Calculated properties

Task: estimate the hybrid DFT (HSE06) result for monoclinic Cu2MgSiSeS3 in #8.
Answer: lattice contribution to the a-axis thermal conductivity at 300 K (HSE06 + BTE) 5.10 W/mK, lattice thermal conductivity κ_b at 300 K from HSE06 BTE calculations 5.21 W/mK, HSE06 lattice thermal conductivity κ_lat in the c direction at 300 K from the phonon Boltzmann equation 4.63 W/mK, mean free path above which phonons carry half of the heat at 300 K (Boltzmann transport, HSE06) 130.6 nm, isotopically pure mean κ_L at 300 K (HSE06, BTE) 4.97 W/mK and four-phonon contribution to the total scattering rate of heat-carrying phonons at 300 K (HSE06) 12.9 %

Task: estimate the DFT (r2SCAN) result for monoclinic Sr2Zn2As3 in #12.
Answer: total magnetic moment per atom 0.00 μB/atom

Q: What does r2SCAN+U give for MnZrO3 in R-3?
A: The D_calc is 5.23 g/cm3 and the energy above the lowest-energy combination of other phases is 40 meV atom⁻¹.

Q: What does DFT (r2SCAN) give for a (0 0 1)-oriented surface of orthorhombic CaLa2O4 in #64 (remark: perhaps lowered by a distortion)?
A: The γ_surf is 0.61 J m-2.

Q: What does DFT (r2SCAN) give for orthorhombic Zr4AlN2 in #63?
A: The clean-limit coherence length (r2SCAN) is 1041 nm, the London magnetic penetration depth of the defect-free crystal from r2SCAN is 71 nm, the twice the first moment of the Eliashberg function α²F(ω) in r2SCAN is 439 meV² and the ω_log (r2SCAN) is 25.4 meV.

Q: What does DFT (r2SCAN) give for tetragonal AgCd2GaO4 in #121?
A: The V/N is 14.8 Å³ per atom.

Task: estimate the r2SCAN+rVV10 result for tetragonal Ti2ReHg in #123.
Answer: formation energy per atom -0.34 eV per atom

Task: estimate the the Boltzmann equation for a metal (r2SCAN, scaled by Ziman's formula, with PBEsol's spin-orbit correction) result for tetragonal HfZr5Si4 in #83.
Answer: ρ_ph(77 K) from Ziman's formula (r2SCAN, with any SOC correction) 4.94 uOhm cm

Task: estimate the r2SCAN+rVV10 result for orthorhombic ScBO2Se in #36.
Answer: total magnetic moment per atom 0.00 μB/atom

Q: What does r2SCAN with independent particles and HSE06's gap, at long wavelengths give for tetragonal CdZn4Se5 in #119?
A: The IPA birefringence Δn(0) in the static limit is 0.008 and the long-wavelength refractive index (IPA) is 2.47.

Q: What does optB86b-vdW give for tetragonal Hf2NbTe2 in #139?
A: The V/N is 23.8 Å³ per atom.

Q: What does Boltzmann equation in the hybrid HSE06, with Sr's mass set to 40.1 give for Sr2Ru3O8 in C2/m (temperature: 300, mass of: Sr, mass: 40.1) (remark: without scattering by spins)?
A: The lattice thermal conductivity along the b axis at 300 K from the Boltzmann transport equation in HSE06 with the atomic mass of one element changed is 11.22 W/mK and the c-axis κ_L at 300 K (HSE06, phonon BTE, one element's mass modified) is 9.51 W/mK.